Calculated properties

HSE06-D3(BJ)//r2SCAN+rVV10 with a CCSD(T) cluster correction gives the etch step (*CH2)(*O)2SiF + HF(g) + NH3(g) → (*CH2)(*O)SiF2 + *OH + NH3(g) (HF breaking the Si-O back bond, with NH3 as the proton's relay; CH2 in place of one of the site's O neighbours) on α-cristobalite SiO2(101) at a single-silanol coverage of 4.9 groups/nm² (supercell cross-section 1.63 nm²) (remark: r2SCAN+rVV10 missed its lab check on barriers; a better way to the gas may need less; a higher saddle may lie on the way; a proton is already shared or passed in the adsorbed state) an overall activation energy (maximum energy rise from any state to any later state, desorption included) of 1.92 eV. ωB97M-V//r2SCAN+rVV10 predicts that the ligand transfer F* + In(CH3)3 → CH3* + InF(CH3)2, which hands CH3 to a top Mg atom (originally bonded to 5 F) on (110)-oriented MgF2 surface (1.58 nm^2 surface supercell) (remark: r2SCAN+rVV10 missed its lab check on barriers; a higher saddle may lie on the way; no saddle was found; the ligand ends on another atom) has an overall energy barrier, desorption included (largest energy rise from any state to any later state) of 2.91 eV. RPBE on rescaled rev-vdW-DF2 geometries gives inward diffusion of O at the Si-terminated hexagonal MoSi2(10-11) surface (O coverage 1.4 atoms/nm², from the most stable surface site to the most stable subsurface site up to 2.15 Å deep) (remark: not checked against measurements; the saddle leads to a state with a displaced host atom) an overall barrier height excluding zero-point energy of 2.71 eV. r2SCAN+rVV10 predicts that the reaction O-H* + SiMe3(OMe) → O-SiMe3* + MeOH (first ligand exchange) on α-Al2O3(0001), hydroxylated, 15.3 bridging OH groups/nm² (periodic surface cell, 1.37 nm²) (remark: this method missed its lab check on barriers; the path ends above the lowest product, and the step's own rise may be far lower) has an overall activation energy, largest rise from any state to a later one, with desorption included of 2.31 eV. HSE06-D3(BJ)//r2SCAN+rVV10 predicts that the reaction Si-H* + Ni(acac)2 → Si-Ni(acac)* + Hacac (ligand exchange on a hydrogen-ended surface) on H-passivated Si(100)-(2×1), each dimer atom bonded to one H (periodic surface cell, 1.18 nm²) (remark: not checked against measurements) has an overall activation energy, largest rise from any state to a later one, with desorption included of 1.56 eV. HSE06-D3(BJ)//r2SCAN+rVV10 gives the reaction O-H* + SiH(NMe2)3 → O-SiH(NMe2)2* + HNMe2 (first ligand exchange) on hydroxylated wurtzite ZnO(10-10) with 3.0 singly coordinated (terminal) OH, 3.0 bridging OH and 3.0 H2O per nm² (periodic surface cell, 1.34 nm²) (remark: r2SCAN+rVV10 missed its lab check on barriers; a higher saddle may lie on the way; a lower path may exist; the path ends above the lowest product, and the step's own rise may be far lower) an overall activation energy, largest rise from any state to a later one, with desorption included of 0.59 eV. RPBE//r2SCAN+rVV10 gives the ligand transfer F* + SiHCl(CH3)2 → H* + SiFCl(CH3)2, which hands H to a top Hf atom (originally bonded to 5 F and 3 O) on fluorinated (-111) facet of m-HfO2 carrying 18.3 F per square nanometre (1.31 nm^2 surface supercell) (remark: r2SCAN+rVV10 missed its lab check on barriers; the product has a lower form; the starting site has a lower form; the surface is metastable, as it has a lower form) an overall energy barrier, desorption included (largest energy rise from any state to any later state) of 1.46 eV.